Calculated properties

SbAsTe3 (space group C2/m) was studied in r2SCAN+rVV10, where its net magnetic moment μ equals 0.0 Bohr magnetons per atom. AlSi2C2N (space group P3m1) was studied in r²SCAN, where its net magnetic moment μ equals 0.0 Bohr magnetons per atom. LaZn3As3 (space group Pnma) was studied in HSEsol, where its net magnetic moment μ equals 0.0 Bohr magnetons per atom. Within r2SCAN+rVV10, Ba2BiF2 (space group I4/mmm) is found to have a net magnetic moment μ of 0.0 Bohr magnetons per atom. Within r²SCAN, LiPd4O5 (space group P2/m) is found to have a net magnetic moment μ of 0.0 Bohr magnetons per atom. CdV2O6 (space group C2/m) was studied in r²SCAN, where its net magnetic moment μ equals 0.0 Bohr magnetons per atom. YIrSe2S (space group Pnma) was studied in HSE06+D3, where its net magnetic moment μ equals 0.0 Bohr magnetons per atom. SbBrCl2 (space group Pnma) was studied in HSE06+D3, where its net magnetic moment μ equals 0.0 Bohr magnetons per atom.